Calculations on In on BP(110) with r²SCAN yield an interfacial energy per unit area (γ<sub>int</sub>) of 1.37 J m-2.

Calculations on a MgGa<sub>2</sub>/Ge(001) Schottky junction with r²SCAN yield an interfacial energy per unit area (γ<sub>int</sub>) of 0.54 J m-2.